Task: estimate the PBEsol result for neutral antisite Ge on the C sublattice (GeC) in orthorhombic Y3GeC (Cmcm) (30-atom cell).
Answer: D(E) averaged from about 0.4 eV below to about 0.4 eV above EF 0.741 states/eV per atom